DFT results

La5Si3(112) surface (I4/mcm), terminated by half a layer of La over La
functional: r2SCAN
surface energy σ: 0.90 J m⁻²